{"compound": "CaMn₂Ge₂", "space_group": "I4/mmm", "method": "MACE-MPA-0 (machine-learned potential)", "formation energy from the elements [eV atom⁻¹]": -0.38}
{"compound": "AgInSn", "space_group": "Amm2", "method": "GGA-PBE", "remark": "doubtful: it includes the strain energy of another functional's geometry", "formation energy from the elements [eV atom⁻¹]": 0.04}
{"compound": "beta-gallia", "space_group": "C2/m", "method": "PBE+D3", "remark": "doubtful: it includes the strain energy of another functional's geometry", "formation energy from the elements [eV atom⁻¹]": -1.84, "observed": "formation enthalpy = -261 kcal/mol (298 K)"}
{"compound": "Ca6SnBiN2", "space_group": "Fm-3m", "method": "GGA-PBEsol", "formation energy from the elements [eV atom⁻¹]": -1.00}